compound & space group & system & method & remark & result \\
\hline
SbAs$_{3}$Se$_{6}$(0 0 1) surface & P2$_{1}$/m & outermost layer Se, subsurface As, from the bulk band edges & r2SCAN+rVV10 & - & electron affinity 4.52 eV \\
Y$_{2}$OS$_{2}$ & P2$_{1}$/c & substitutional chromium on the yttrium site (CrY), Wyck. 4e, frac. coords [0.36, 0.55, 0.25] & r2SCAN with HSE06 band edges & further charges may be stable & emission width at 300 K (electron capture at charge 0) 0.51 eV \\
ZrOsP & P$\bar{6}$2m & neutral zirconium vacancy (VZr), zirconium-rich environment & r²SCAN & - & formation energy 2.89 eV \\
yavapaiite-type SrGe(PO$_{4}$)$_{2}$(0 0 1) surface & C2/m & outermost layer a half layer of Sr, subsurface O & r²SCAN & - & filled surface states above valence top 0.22 eV; tensile surface stress averaged over directions -0.8 N/m \\
monoclinic hafnia & P2$_{1}$/c & carbon–titanium defect pair (CO–TiHf) & PBE0 & - & transition level above valence band (+4/+2) 2.68 eV; transition level above valence band (+2/-2) 3.57 eV \\
Cd2SeS & P-4m2 & S on Cd's site & HSE06 & - & transition level above valence band (+2/+1) 0.13 eV; transition level below conduction band (+2/+1) 1.63 eV; transition level above valence band (+1/0) 0.49 eV; transition level below conduction band (+1/0) 1.27 eV; transition level above valence band (0/-1) 1.57 eV; transition level below conduction band (0/-1) 0.19 eV \\
Ca$_{4}$TiN$_{4}$ & P$\bar{1}$ & substitutional cobalt on the titanium site (CoTi) & r2SCAN with HSE06 band edges & - & emission width at 300 K (hole capture at charge -1) 0.43 eV \\
Sr$_{3}$AlSb$_{3}$ & Cmce & neutral antimony vacancy (VSb), at (0, 0.21, 0.39), Wyckoff 8f, μ_Sb at the Sb-rich limit & r2SCAN+rVV10 & - & unrelaxed formation energy 3.31 eV \\
GdBr2F & P6_3/mmc, No. 194 & - & r2SCAN+rVV10 & - & net magnetic moment 1.75 μB per atom \\
ordered crystalline IGZO & - & neutral oxygen vacancy (VO) (on the site with bonds of Ga 1.87, Zn 1.98, Zn 1.98, Ga 2.15 Å), q = 0 & RPA+ on r2SCAN's orbitals & this method missed its lab check & formation energy (against half a free O2 molecule) 4.51 eV \\
Sr$_{16}$Cu$_{8}$O$_{23}$(0 1 0) surface & P$\bar{1}$ & outermost layer O (out of SrO), subsurface Cu, Sr (out of SrO), O (out of SrO), O, Sr, O, Sr (out of SrO) and Cu & r²SCAN & - & moment within spheres of topmost atoms (Cu) 0.35 μB \\
CeIr2B2 & Fddd & neutral Ce vacancy, Ce-rich & r²SCAN & - & unrelaxed formation energy 3.55 eV; change of net moment -1.4 μB \\
wurtzite beryllia & P6$_{3}$mc & migration of the Cu$_{Be}$–V$_{Be}$ pair, q = -2, unpaired electrons: 1 & HSE06 & - & migration barrier (within the (0 0 1) plane) 1.99 eV; top of the highest hop in which the guest moves 0.64 eV \\
wurtzite aluminum nitride & P6$_{3}$mc & nickel interstitial defect (Ni$_{i}$) & HSE06 & - & emission width at 300 K (hole capture at charge 0) 0.68 eV \\
Cu$_{2}$GaAlTe$_{4}$ & I$\bar{4}$ & substitutional cobalt on the copper site (CoCu), Wyck. 2c, x/a = 0, y/b = 0.5, z/c = 0.25 & DD-RSH-CAM & - & transition level above valence band (+1/0) 1.57 eV; transition level below conduction band (+1/0) 0.33 eV \\
magnesium telluride & F$\bar{4}$3m & lithium interstitial defect (Li$_{i}$), in the growth limit that most favours this defect & r2SCAN+rVV10 with HSE06 band edges & - & formation energy with Fermi level in mid gap -0.06 eV \\